Calculated properties

According to PBE0-1/3, antimony substituting for arsenic in monoclinic TeAsI (C2/m) (1 in 12) has a calculated largest gap near EF of 2.208 eV and a calculated E_LUMO − E_HOMO of 2.208 eV.